Computed values

| Formula | Symmetry | System | Method | Result |
|---|---|---|---|---|
| V<sub>15</sub>Fe | Cmmm | - | r2SCAN meta-GGA | longest V–neighbour distance in the first coordination sphere 3.010 Å |
| V<sub>7</sub>Mo<sub>2</sub> | C2/m | at 4 GPa | r2SCAN meta-GGA | longest V–neighbour distance in the first coordination sphere 3.032 Å; relative volume change -1.817 % |